- WNb3Se7Te (space group P3m1): LDA (remark: doubtful) near-Fermi-level density of states (DOS, window half-width ≈ 0.4 eV) 0.599 states/eV per atom
- CaZrTa2O8 (space group C2), (100)-plane biaxial strain: -1.5%: PBEsol electron effective mass 1.13 m_0
- PbHfO2S (space group P4/mmm): PBEsol a-axis lattice constant 4.095 Å, c lattice constant 5.119 Å, theoretical density 8.703 g/cm^3, nearest-neighbor distance averaged over all atoms 2.319 Å, shortest O–neighbor distance in the first coordination shell 2.047 Å, largest O–ligand distance in the first coordination shell 2.047 Å
- CoNbS4, two-dimensional (2D) nanosheet, uniaxial Δa/a0 = +1%, with a the shortest lattice vector: HSE06 (remark: doubtful: the step to a band edge, which was taken from another method's bands, may not hold here) CBM depth below vacuum 5.0 eV
- Ag3SiP7 (space group P2_1/m): SCAN (remark: doubtful: it includes the strain energy of another functional's geometry) formation energy from the elements -0.1 eV per atom
- HfTaS3Se (space group P3m1), -0.75% axial strain in the [1-100] direction: PBE+D3(BJ) a-axis lattice constant 3.476 Å, c lattice constant 11.71 Å, theoretical density 7.211 g/cm^3, nearest-neighbor distance averaged over all atoms 2.518 Å, shortest Hf–neighbor distance in the first coordination shell 2.513 Å, largest Hf–ligand distance in the first coordination shell 2.522 Å
- InB4N5 (space group R3m): PBEsol formation energy from the elements -0.6 eV per atom
- SrAl2PbO6 (space group P4/mmm), at 4 GPa: PW91 near-Fermi-level density of states (DOS, window half-width ≈ 0.2 eV) 0.630 states/eV per atom